Computed values

According to r²SCAN, Nb2Pt (I4/mcm) (at 6 GPa) has a change in volume of -2.526 %.
According to PET-MAD-S 1.6 (machine-learned potential), RhNaTe2 (R-3m) has an energy of formation of -0.7 eV/atom.
According to r²SCAN, CoRuMo6 (Pm-3) has a net moment of 0.4 μB/atom.
According to rSCAN, InSc7 (Fm-3m) has a density of states within about 0.2 eV of the Fermi level of 1.121 states/eV per atom.
According to r2SCAN+SOC, SnHg2SiP4 (I-4) has a hole mass (harmonic mean over directions) of 0.190 m_e.
According to GGA-PBEsol, LiAg2Sb (P63/mmc) has a volume of 19 Å³/atom.
According to r2SCAN+D3(BJ), In3GaTe2Se2 (R3m) (+0.75% shear strain between [1-100] and [11-20]) has a lowest optical phonon at the zone centre (negative if imaginary) of 17.21 cm⁻¹.
At the r2SCAN-L level, ordered W0.8Mo0.2C (P-6m2) shows a volume of 11 Å³/atom.
At the HSE level, AuMgBa (P-6m2) shows a calculated band gap of 0.0 eV.
According to rVV10, ReHf2S3Te3 (P3m1) has an energy of formation of -0.8 eV/atom.
According to r2SCAN+rVV10, Zr3Se2 (I4/mmm) has a volume of 22 Å³/atom.
At the GGA-PBEsol level, Zn4InGaO7 (P63/mmc) (-2.4% biaxial strain in the (0001) plane) shows a lowest optical phonon at the zone centre (negative if imaginary) of 23.74 cm⁻¹.
According to r2SCAN+D3(BJ), Pt2TiS2Se4 (C2/m) has a calculated band gap of 0.5 eV.
According to HSE, GaSr2O4 (I4/mmm) (on the lattice of Sr2AlO4) has a calculated band gap of 0.0 eV.
At the HSE level, TiZrGe (P4/nmm) shows a density of states within about 0.4 eV of the Fermi level of 0.607 states/eV per atom and a highest zone-centre vibration of the computed cell of 340.6 cm⁻¹.
At the PET-MAD-S 1.6+D3(BJ) (machine-learned potential) level, Al8P4As3Sb (P3m1) shows a bulk modulus of 74 GPa.